{"compound": "HfZrN2O", "space_group": "I4mm", "method": "DFT (r2SCAN)", "cell parameter a [Å]": 3.996, "c lattice constant [Å]": 10.95, "ρ [g cm⁻³]": 5.961, "average nearest-neighbor distance [Å]": 2.023}
{"compound": "ordered In1.5Al0.5Se3", "space_group": "R3", "system": "-1.5% biaxial strain in the (0001) plane", "method": "DFT (r2SCAN)", "cell parameter a [Å]": 6.698, "c lattice constant [Å]": 18.51, "ρ [g cm⁻³]": 5.854, "average nearest-neighbor distance [Å]": 2.596, "smallest first-neighbour distance of aluminum [Å]": 2.537, "longest center-to-vertex distance in the Al coordination polyhedron [Å]": 2.603}